NdY2ZrCr6Mn2Al6C6 [Cm, no. 8] by r2SCAN meta-GGA (remark: 4f levels left out) => calculated band gap E_g 0.00 eV
InAl(BO3)2 [R-3, no. 148] by r2SCAN meta-GGA => compression modulus 199 GPa
SrW3 [P21/m, no. 11] by r2SCAN meta-GGA => mass per unit volume 12.46 g/cm³, energy relative to competing phases 358 meV atom⁻¹, E_coh 6.07 eV/atom, electronic DOS g(E_F) 0.60 per eV per atom
FrDy2AlO5 [P21/c, no. 14] by r²SCAN+rVV10 => formation energy from the elements -3.36 eV/atom